Simulation summary

alpha-gallium mononitride, Be(Ga)-Ge(Ga) pair, in the q = 0 charge state
functional: r2SCAN
remark: such values missed their lab check
N 1s binding energy shift relative to defect-free bulk in the initial-state approximation (single atom 1.1 Å from the defect centre): 0.12 eV
N 1s binding energy shift relative to defect-free bulk in the initial-state approximation (single atom 2.0 Å from the defect centre): -0.45 eV
N 1s binding-energy shift from the defect-free crystal in the initial-state approximation (average of 2 atoms 2.5 Å from the defect center): 0.54 eV
N 1s binding-energy shift from the defect-free crystal in the initial-state approximation (average of 2 atoms 2.9 Å from the defect center): -0.51 eV
N 1s binding energy shift relative to defect-free bulk in the initial-state approximation (single atom 3.3 Å from the defect centre): 0.58 eV
N 1s binding energy shift relative to defect-free bulk in the initial-state approximation (single atom 4.6 Å from the defect centre): -0.21 eV

an extra Ru atom in amorphous GeSe, charge +4, Fermi level at mid-gap, mean over cells' lowest sites
functional: r2SCAN+rVV10 on r2SCAN geometries
remark: not checked against measurements; a learned potential made the glass; charge or spin leaves the guest in some cells
incorporation energy with respect to bulk Ru: 1.20 eV
insertion energy relative to an isolated Ru atom: -5.47 eV

gaseous SiMe3(nBu), name: butyltrimethylsilane
functional: binary-encounter-Bethe (BEB) theory on G0W0 levels//ωB97X-D3(BJ)
remark: this method missed its lab check
maximum total electron-impact ionization cross section: 25.2 Å²

Mo(110) with no preadsorbed species, band of the rock of CH3 bonded to three Mo (the higher in wavenumber of 2 such; one mode per cell) at the reacting site after the step GaMe3 → GaMe2* + Me*, A_cell = 1.1 nm²
functional: rev-vdW-DF2
remark: not checked against measurements; the product may have lower forms
IR intensity per cell with the field normal to the surface: 0.0 km/mol

α-cristobalite SiO2(101) with a surface NH2 density of 4.9 nm⁻², O atom (in CHO; bonded to C, and to Si of the surface) of reacted CO (turned into CH2NO (with NH2 from the slab, on Si)), coverage 0.61 × 10¹⁴ cm⁻²
functional: PBEsol ΔSCF on r2SCAN+rVV10 geometries
remark: not checked against measurements; one of several forms of this termination; the surface is metastable, as it has a lower form; other products may be lower
O 1s binding energy minus that of O bonded to C in gaseous CO: -5.29 eV

monoclinic hafnium dioxide in P2_1/c, Rh(i) defect, charge 0, spin 1/2, about C1 symmetry, nucleus: Rh with 5 O at 2.11 to 2.44 Å and 2 Hf at 2.46 to 2.52 Å, part of the defect and with the most spin
functional: DD-PBE0 on HSE06 geometries
remark: this charge is never the stable one
spin density integrated over the atom's Voronoi cell: 0.788 electrons

amorphous InZnO_x (In/Zn = 1/5), Zn atom (bonded to 4 O; 3.95 Å from the defect) at an O vacancy holding one H (charge +1; as H on metal; the missing O was bonded to 2 In and 2 Zn; nearest metals Zn at 2.0 Å, Zn at 2.0 Å, In at 2.2 Å, In at 2.9 Å and Zn at 3.2 Å)
functional: LAK on r2SCAN geometries
remark: such values missed their lab check; a learned potential made the glass
⁶⁷Zn C_Q: 25.4 MHz

bare (111)-oriented rhodium surface, ordered monolayer of the alcohol C12H26O (R-OH → RO* + ½ H2, R = dodecyl), 4.6 molecules per square nanometre, with 2 in the computational cell
functional: r2SCAN+rVV10 on rev-vdW-DF2 geometries
remark: not checked against measurements
ΔE_rxn per molecule (vs uncoated surface + gas, negative if favourable): -1.43 eV
bare-surface work function Φ_0: 5.25 eV

niobium trialuminide in I4/mmm, La(Al) defect, most stable of the symmetry-inequivalent sites
functional: optB86b-vdW on r2SCAN geometries
remark: not checked against measurements
solution energy of La relative to bulk La and bulk Al: 2.96 eV

polar orthorhombic (Pca21) HfO2 with N on 1.56% of the anion sites and H on 1.56% of the anion sites, stress-free, Hf32O62NH cell, single domain, axis 1 the long one and 3 along the polarization as counted from fluorite
functional: LDA
remark: not checked against measurements
d33: -2.1 pm/V
d31: -1.4 pm/V
d32: -1.9 pm/V
d15: -1.5 pm/V
d24: 7.1 pm/V
d33,f of a substrate-clamped film along the c axis: -3.18 pm/V

wurtzite aluminium nitride in P6_3mc, Zn(Al)-Zn(Al) pair, charge -1, spin 1/2, about Cs symmetry, nucleus: Zn with 4 N at 1.97 to 2.10 Å, part of the defect, 2.1 Å from the atom with the most spin
functional: PBEsol on HSE06 geometries
remark: the isotropic part lacks core polarization
a_iso(⁶⁷Zn): -19.1 MHz
⁶⁷Zn anisotropic hyperfine constant b (A∥ = a + 2b): 6.57 MHz

wurtzite zinc monoxide, Cu(Zn)-S(O) pair, charge 0, spin 1/2, about Cs symmetry, nucleus: Cu with 3 O at 1.91 to 2.12 Å and 1 S at 2.22 Å, part of the defect and with the most spin
functional: DD-PBE0 on HSE06 geometries
remark: transition-metal guests' couplings missed their lab check; much of the isotropic part may be the PAW potential's error; the orbital term is left out, and may be large
⁶³Cu isotropic hyperfine constant: -194 MHz